First-principles data

Q: What does r²SCAN give for cadmium diarsenide (CdAs2) (I4122) (under biaxial strain of +1% in the (001) plane)?
A: The calculated minimum direct band gap is 1.194 eV.

Task: estimate the AM05 result for BaAl2HfO6 (P4/mmm) (at 1.5 GPa).
Answer: calculated minimum direct band gap 2.484 eV

Task: estimate the LDA result for ordered Sn0.5Ge0.5O (P4/nmm).
Answer: calculated minimum direct band gap 1.850 eV

Q: What does PBEsol give for B2O7Sc2Sr (R32)?
A: The calculated minimum direct band gap is 4.559 eV.